When ScZr3O [Pm-3m] is calculated with the RPA on formation and cohesion (on r2SCAN's orbitals), the E_coh (RPA) is 5.98 eV/atom.
We ran the RPA on formation and cohesion (on r2SCAN's orbitals) on t-BaSnF₄ and found that its E_coh (RPA) is 4.59 eV/atom.
We ran the RPA on formation and cohesion (on r2SCAN's orbitals) on ZrPtCu4 [F-43m] and found that its E_coh (RPA) is 4.50 eV/atom.
We ran the RPA on formation and cohesion (on r2SCAN's orbitals) on ZrCoP [Pnma] and found that its E_coh (RPA) is 5.68 eV/atom.
We ran the RPA on formation and cohesion (on r2SCAN's orbitals) on HfZr4N5 [I4/m] and found that its E_coh (RPA) is 7.23 eV/atom.